First-principles data

1. Rh2Pd3Pt3 [C222]: OFR2 average DOS within approximately ±0.2 eV of the Fermi level 1.919 states/eV per atom
2. tetragonal Sr2Au3AlGe4 [P-4m2], ε_[001] = +1.6%, uniaxial: LAK average DOS within approximately ±0.2 eV of the Fermi level 0.278 states/eV per atom
3. tetragonal UCo2Ge2 [I4/mmm], ε_biax = +1.6% in the (001) plane: HSE average DOS within approximately ±0.2 eV of the Fermi level 0.486 states/eV per atom, spin polarization near the Fermi level -29.15 %, largest atomic spin magnetic moment 2.112 μB
4. cubic Fe6PtNi [Fm-3m]: BEEF-vdW average DOS within approximately ±0.2 eV of the Fermi level 1.087 states/eV per atom, spin polarization near the Fermi level -61.46 %, largest atomic spin magnetic moment 2.587 μB
5. orthorhombic U2TlSe6 [Immm], ε_biax = +1.2% in the (001) plane: GGA-PBEsol average DOS within approximately ±0.2 eV of the Fermi level 1.504 states/eV per atom, spin polarization near the Fermi level 92.03 %, largest atomic spin magnetic moment 1.700 μB, strain energy 3.001 meV/atom, mean in-plane normal stress in the tension-positive convention 1.410 GPa
6. La3Mg4Lu [P4/mmm], +1.5% biaxial strain in the (001) plane: r²SCAN average DOS within approximately ±0.2 eV of the Fermi level 1.092 states/eV per atom, strain energy 1.985 meV/atom, mean in-plane normal stress in the tension-positive convention 0.606 GPa
7. Ni3In [P63/mmc]: PBEsol+SOC average DOS within approximately ±0.2 eV of the Fermi level 1.167 states/eV per atom, largest atomic spin magnetic moment 0.167 μB, maximum on-site orbital magnetic moment (absolute value) 0.013 μB
8. orthorhombic TaP [Cmcm], biaxially strained by +2% in the (001) plane, cell otherwise fixed: r²SCAN average DOS within approximately ±0.2 eV of the Fermi level 0.366 states/eV per atom, average electron speed at the Fermi level 5.501 10⁵ m/s, strain energy 6.057 meV/atom, mean in-plane normal stress in the tension-positive convention 3.515 GPa
9. VC [P63/mmc], started as NiAs type: HSEsol average DOS within approximately ±0.2 eV of the Fermi level 0.386 states/eV per atom, average electron speed at the Fermi level 5.677 10⁵ m/s
10. RePtS2Se2 [Cm]: r²SCAN+D3(BJ) average DOS within approximately ±0.2 eV of the Fermi level 0.617 states/eV per atom
11. tetragonal LaPdSn2 [P4/nmm]: LDA (VWN) average DOS within approximately ±0.2 eV of the Fermi level 0.681 states/eV per atom
12. SrPd2CdAl [I-4m2]: TM average DOS within approximately ±0.2 eV of the Fermi level 0.446 states/eV per atom
13. hexagonal RhCo3 [P-6m2], ε_[0001] = -0.5%, uniaxial: GGA-PBEsol average DOS within approximately ±0.2 eV of the Fermi level 1.129 states/eV per atom, average electron speed at the Fermi level 2.870 10⁵ m/s, spin polarization near the Fermi level -20.57 %, largest atomic spin magnetic moment 1.716 μB, strain energy 0.384 meV/atom, uniaxial stress σ (positive in tension) -1.912 GPa
14. CuSnNS [R-3m]: r²SCAN average DOS within approximately ±0.2 eV of the Fermi level 0.257 states/eV per atom
15. hexagonal CaNi3Si2 [P6/mmm]: WC average DOS within approximately ±0.2 eV of the Fermi level 0.630 states/eV per atom
16. tetragonal V2NbIr3 [P4/mmm]: TM average DOS within approximately ±0.2 eV of the Fermi level 1.016 states/eV per atom
17. hexagonal YRu3B2 [P6/mmm]: HSE average DOS within approximately ±0.2 eV of the Fermi level 0.516 states/eV per atom
18. V4Mo3Ru2 [P-3m1], at 8 GPa: GGA-PBEsol average DOS within approximately ±0.2 eV of the Fermi level 0.682 states/eV per atom
19. RhCo2Ni [Pmm2], +1.5% biaxial strain in the (001) plane: GGA-PBEsol average DOS within approximately ±0.2 eV of the Fermi level 1.038 states/eV per atom, average electron speed at the Fermi level 2.815 10⁵ m/s, spin polarization near the Fermi level -39.78 %, largest atomic spin magnetic moment 1.789 μB, magneto-crystalline anisotropy energy per atom (positive values indicate an easy axis) -0.018 meV/atom, K_u -0.255 MJ/m³
20. La2RuAlO6 [R-3]: GGA-PBEsol average DOS within approximately ±0.2 eV of the Fermi level 0.453 states/eV per atom, spin polarization near the Fermi level -84.94 %, largest atomic spin magnetic moment 0.703 μB
21. trigonal Ti2Co4Al3 [P-3m1]: LDA average DOS within approximately ±0.2 eV of the Fermi level 0.803 states/eV per atom, largest atomic spin magnetic moment 0.000 μB
22. hexagonal Co2In [P6_3/mmc]: HSE (remark: doubtful: the run may have ended in a false, metastable or unconverged electronic or spin state) average DOS within approximately ±0.2 eV of the Fermi level 0.263 states/eV per atom, spin polarization near the Fermi level -35.85 %, largest atomic spin magnetic moment 2.077 μB
23. LiYbMn2P2 [P-3m1]: GGA-PBEsol (remark: not the ground state; doubtful) average DOS within approximately ±0.2 eV of the Fermi level 1.552 states/eV per atom, Hill shear modulus 83.27 GPa, Young's modulus (Voigt–Reuss–Hill average) 204.8 GPa, C11 277.0 GPa, C12 105.0 GPa, C13 49.39 GPa
24. trigonal Cd2ZnSb2 [P3m1]: SCAN+rVV10 average DOS within approximately ±0.2 eV of the Fermi level 0.272 states/eV per atom
25. trigonal Pt3Ir2Co5 [P3m1], ε_biax = +0.75% in the (0001) plane: GGA-PBEsol average DOS within approximately ±0.2 eV of the Fermi level 1.202 states/eV per atom, spin polarization near the Fermi level -20.33 %, largest atomic spin magnetic moment 1.909 μB, mean in-plane normal stress in the tension-positive convention 3.974 GPa
26. trigonal Ti3Ta2AlC2 [P3m1], lattice fixed to that of Zr3Ta2AlC2: TASK average DOS within approximately ±0.2 eV of the Fermi level 0.412 states/eV per atom, spin polarization near the Fermi level 29.42 %, largest atomic spin magnetic moment 1.243 μB
27. orthorhombic Ir2NiCuAl6 [Amm2], external pressure of 5 GPa: r²SCAN average DOS within approximately ±0.2 eV of the Fermi level 0.310 states/eV per atom
28. rhombohedral Pb2Se3 [R-3m]: vdW-DF3-opt1 average DOS within approximately ±0.2 eV of the Fermi level 0.605 states/eV per atom
29. L12 PdCu3 [Pm-3m], +2% uniaxial deformation along [001], cell otherwise fixed: GGA-PBEsol average DOS within approximately ±0.2 eV of the Fermi level 0.388 states/eV per atom, average electron speed at the Fermi level 6.813 10⁵ m/s, strain energy 3.042 meV/atom, uniaxial stress σ (positive in tension) 4.268 GPa
30. rhombohedral Co4CuAl5 [R-3m]: GGA-PBEsol average DOS within approximately ±0.2 eV of the Fermi level 0.549 states/eV per atom
31. rhombohedral WSnS2Se2 [R3m], external pressure of 3 GPa: rev-vdW-DF2 average DOS within approximately ±0.2 eV of the Fermi level 0.320 states/eV per atom
32. tetragonal YTi2BiO6 [I4mm]: WC average DOS within approximately ±0.2 eV of the Fermi level 0.250 states/eV per atom, spin polarization near the Fermi level 74.97 %, largest atomic spin magnetic moment 0.795 μB